harmonic transition-state theory on rev-vdW-DF2 gives the reaction H2* + O* → OH* + H* on Mo/N-terminated β-Mo2N(001) (remark: this method missed its lab check on barriers) a log10 of the forward rate constant in s⁻¹ (200 °C, per site at unit coverages) of 7.3, a log10 of the forward rate constant in s⁻¹ (300 °C, per site at unit coverages) of 8.2, a log10 of the forward rate constant in s⁻¹ (400 °C, per site at unit coverages) of 8.9 and a log10 of the backward rate constant in s⁻¹ (300 °C, per site at unit coverages) of 8.2.
harmonic transition-state theory on rev-vdW-DF2 gives the reaction Mo(OH)* → MoO* + H* on Mo(111) (remark: this method missed its lab check on barriers) a log10 of the forward rate constant in s⁻¹ (200 °C) of 4.0, a log10 of the forward rate constant in s⁻¹ (300 °C) of 5.6, a log10 of the forward rate constant in s⁻¹ (400 °C) of 6.7 and a log10 of the backward rate constant in s⁻¹ (300 °C, per site at unit coverages) of 0.4.
harmonic transition-state theory on r2SCAN+rVV10//rev-vdW-DF2 gives the dissociation of adsorbed CH2C(O)CHCCHC into adsorbed CHC(O)CHCCHC and H on Ru(0001) (remark: the same calculation in rev-vdW-DF2 missed its lab check on barriers) a log10 of the forward rate constant in s⁻¹ (200 °C) of 5.9, a log10 of the forward rate constant in s⁻¹ (300 °C) of 7.2, a log10 of the forward rate constant in s⁻¹ (400 °C) of 8.1 and a log10 of the backward rate constant in s⁻¹ (300 °C, per site at unit coverages) of 7.9.
harmonic transition-state theory on optB88-vdW//rev-vdW-DF2 predicts that the reaction SiCl3F* → SiCl3* + F* on Si-terminated TaSi2(10-12) (remark: the same calculation in rev-vdW-DF2 missed its lab check on barriers; the saddle is mainly another motion than the bond's breaking) has a log10 of the forward rate constant in s⁻¹ (200 °C) of 5.0, a log10 of the forward rate constant in s⁻¹ (300 °C) of 6.2, a log10 of the forward rate constant in s⁻¹ (400 °C) of 7.1, a log10 of the backward rate constant in s⁻¹ (300 °C, per site at unit coverages) of 2.6 and a log10 of the reaction probability per collision from the gas (300 °C) of -5.8.
harmonic transition-state theory on r2SCAN+rVV10//rev-vdW-DF2 predicts that the reaction Si(CH3)3(OC(CF3)(CHC(CF3)(O)))* → hfac* + Si(CH3)3* on Ir(111) (hfac: hexafluoroacetylacetonate) (remark: the same calculation in rev-vdW-DF2 missed its lab check on barriers) has a log10 of the forward rate constant in s⁻¹ (200 °C) of -0.8, a log10 of the forward rate constant in s⁻¹ (300 °C) of 1.6, a log10 of the forward rate constant in s⁻¹ (400 °C) of 3.2, a log10 of the backward rate constant in s⁻¹ (300 °C, per site at unit coverages) of 0.7 and a log10 of the reaction probability per collision from the gas (300 °C) of 0.0.
harmonic transition-state theory on RPBE//rev-vdW-DF2 predicts that the reaction Rh(cod)(Cp)* → Rh(cod)* + (Cp)* on Rh(111) precovered with 10.2 H per nm² (1.57 nm² cell, cod: 1,5-cyclooctadiene) (remark: the saddle is mainly another motion than the bond's breaking; may be too fast, as any rise to the separated fragments isn't counted; the reactant is unbound in this method, so this means little) has a log10 of the forward rate constant in s⁻¹ (200 °C) of 4.5, a log10 of the forward rate constant in s⁻¹ (300 °C) of 5.9 and a log10 of the forward rate constant in s⁻¹ (400 °C) of 6.9.
harmonic transition-state theory on rev-vdW-DF2 predicts that the elementary step *SiCl3F → *SiCl2F + *Cl on tetragonal-phase MoSi2(110) with mixed Mo/Si termination (remark: this method missed its lab check on barriers; the saddle has no imaginary mode on a rigid slab; the barrier may be too low, as DFT didn't follow the whole path) has a log10 of the forward rate constant in s⁻¹ (200 °C) of 8.4, a log10 of the forward rate constant in s⁻¹ (300 °C) of 9.1, a log10 of the forward rate constant in s⁻¹ (400 °C) of 9.6, a log10 of the backward rate constant in s⁻¹ (300 °C, per site at unit coverages) of 5.5 and a log10 of the reaction probability per collision from the gas (300 °C) of 0.0.
harmonic transition-state theory on RPBE//rev-vdW-DF2 predicts that the dissociation of adsorbed CH3C into adsorbed CH2C and H on Co(0001) has a log10 of the forward rate constant in s⁻¹ (200 °C) of 3.9, a log10 of the forward rate constant in s⁻¹ (300 °C) of 5.3, a log10 of the forward rate constant in s⁻¹ (400 °C) of 6.3 and a log10 of the backward rate constant in s⁻¹ (300 °C, per site at unit coverages) of 8.1.
harmonic transition-state theory on optB88-vdW//rev-vdW-DF2 gives the formation of CHCC* and H* from adsorbed CHCHC on (010)-oriented ScSi with Sc/Si surface termination (Miller indices for c < a < b) (remark: the same calculation in rev-vdW-DF2 missed its lab check on barriers) a log10 of the forward rate constant in s⁻¹ (200 °C) of -2.6, a log10 of the forward rate constant in s⁻¹ (300 °C) of 0.2 and a log10 of the forward rate constant in s⁻¹ (400 °C) of 2.2.
harmonic transition-state theory on RPBE//rev-vdW-DF2 predicts that the fragmentation of surface-bound SiN into adsorbed N and Si atoms on the Si-terminated (011) facet of PtSi (Miller indices for b < a < c) (remark: the surface itself rearranges) has a log10 of the forward rate constant in s⁻¹ (200 °C) of -2.8, a log10 of the forward rate constant in s⁻¹ (300 °C) of -0.1, a log10 of the forward rate constant in s⁻¹ (400 °C) of 1.8 and a log10 of the backward rate constant in s⁻¹ (300 °C, per site at unit coverages) of 7.7.
harmonic transition-state theory on r2SCAN+rVV10//rev-vdW-DF2 predicts that the reaction SiH4* → SiH3* + H* on Si-terminated ZrSi2(021) (axes c < a < b) (remark: the same calculation in rev-vdW-DF2 missed its lab check on barriers; DFT didn't follow the whole path) has a log10 of the forward rate constant in s⁻¹ (200 °C) of 10.1, a log10 of the forward rate constant in s⁻¹ (300 °C) of 10.4, a log10 of the forward rate constant in s⁻¹ (400 °C) of 10.6, a log10 of the backward rate constant in s⁻¹ (300 °C, per site at unit coverages) of -2.3 and a log10 of the reaction probability per collision from the gas (300 °C) of -1.7.
harmonic transition-state theory on RPBE//rev-vdW-DF2 gives the surface step SiCl3OC(CH3)(CHC(CH3)(O))* → SiCl2OC(CH3)(CHC(CH3)(O))* + Cl* on the Ni/Si-terminated NiSi(111) surface (remark: a lower, chelated state may have been missed; the saddle is mainly another motion than the bond's breaking) a log10 of the forward rate constant in s⁻¹ (200 °C) of 1.1, a log10 of the forward rate constant in s⁻¹ (300 °C) of 3.0 and a log10 of the forward rate constant in s⁻¹ (400 °C) of 4.3.
harmonic transition-state theory on r2SCAN+rVV10//rev-vdW-DF2 predicts that the dissociation of adsorbed CHNH2 into adsorbed CNH2 and H on Cu(111) (remark: the same calculation in rev-vdW-DF2 missed its lab check on barriers) has a log10 of the forward rate constant in s⁻¹ (200 °C) of 6.8, a log10 of the forward rate constant in s⁻¹ (300 °C) of 7.8, a log10 of the forward rate constant in s⁻¹ (400 °C) of 8.6 and a log10 of the backward rate constant in s⁻¹ (300 °C, per site at unit coverages) of 7.1.